Computed values

According to MACE-MPA-0 (machine-learned potential), In9LaCa2 (space group I4/mmm) (I4/mmm ordered phase, 67% dissimilar pairs) has a VRH shear modulus G of 21.13 GPa, a Hill-averaged Young's modulus of 52.89 GPa, a frequency of the highest optical mode at Γ in the computed cell of 161.9 cm⁻¹, an energy difference ΔE with respect to the P4/mmm ordered configuration of 6.370 meV atom⁻¹, a Poisson's ratio (Voigt–Reuss–Hill average) of 0.252 and a longitudinal sound velocity v_l (polycrystalline) of 3.145 km s⁻¹.